CsKLi$_4$Se$_2$S (space group P4/nmm, #129) by HSE06 -> theoretical band gap 3.5 eV